compound & case & functional & Hirshfeld atomic charge on molybdenum in reactant 1 [e] & bond distance d(Si–O) (reactant 2, reacting bond) [Å] & Si–O Mayer bond order in the second reactant (reacting bond) & Hirshfeld atomic charge of Si at the reaction center in reactant 2 [e] \\
\hline
the gas-phase reaction MoOF4 + Si(OCH3)(OSiH3)3 → Mo(OSi(OSiH3)3)(CH3O)F4 & second reactant: a molecular model of a methoxy group; surface modeled: silica & ωB97X-D3(BJ) & 1.13 & 1.62 & 1.24 & 0.6 \\